First-principles data

InGaZnO4 (space group R3m) doped with 1.4×10²¹ cm⁻³ Re on 11.1% of the Ga sites, crystal with Ga and Zn in separate layers, periodic array of neutral dopants, at the undoped r2SCAN lattice, site symmetry m, no spin-orbit coupling by TASK on r2SCAN geometries (remark: not checked against measurements; another form is close in energy, and other methods may prefer it) → percentage contribution of rhenium to the conduction band minimum (CBM) 5.8 %, minority-spin CBM minus majority-spin CBM -0.066 eV